We ran r2SCAN on ZrPd₆Zn (space group No. 123) and found that its states at the Fermi level is 0.52 per eV per atom.
When TaV₂Ru₃ (space group No. 123) is calculated with r2SCAN, the states at the Fermi level is 0.74 per eV per atom.
We ran r2SCAN on CaRhZnGa₂ (space group No. 119) and found that its states at the Fermi level is 0.50 per eV per atom.
We ran r2SCAN on L12 ThRh₃ and found that its states at the Fermi level is 0.77 per eV per atom.
When Zr₂Pd₂Al (space group No. 127) is calculated with r2SCAN, the states at the Fermi level is 0.56 per eV per atom.
When TbScSb (space group P4/nmm) is calculated with r2SCAN+rVV10, the states at the Fermi level is 0.65 per eV per atom.
We ran r2SCAN+U on Li4AgCu3F12 (space group Im-3) and found that its states at the Fermi level is 0.48 per eV per atom.
When CaPdPtIn₅ (space group No. 44) is calculated with r2SCAN, the states at the Fermi level is 0.30 per eV per atom.